InP(110) (initially clean) + 8.2 HF(ads) per nm², 1.47 nm^2 surface supercell by r²SCAN+rVV10 (remark: a rebuilt layer, which a real surface needn't reach; from a provisional projection) -> bond-averaged H-P ICOHP for added H atoms with P coordination number 1 -6.45 eV, avg. H-P bond order from ICOBI, added H on 1 P 0.97